CuAu-type MgIn; r2SCAN; formation energy -0.14 eV atom⁻¹
Ta2SiCS4 in P-3m1; r²SCAN+rVV10; formation energy -0.92 eV atom⁻¹
Au3TlSi in P4/nmm, #129; r2SCAN; formation energy -0.04 eV atom⁻¹
YZrAs2 in R-3m, #166; r2SCAN; formation energy -1.55 eV atom⁻¹
Rb4Au3Se3Br in P-6m2; r²SCAN+rVV10; formation energy -0.93 eV atom⁻¹
K2PdBrF3 in Amm2, #38; r2SCAN; formation energy -2.12 eV atom⁻¹
K2NaCu3As2 in R-3m, #166; r2SCAN; formation energy -0.32 eV atom⁻¹
silver chloride in Pm-3m, #221; r2SCAN; formation energy -0.52 eV atom⁻¹; vs experiment: AgCl (Fm-3m): formation enthalpy -127 kJ/mol (298.15 K)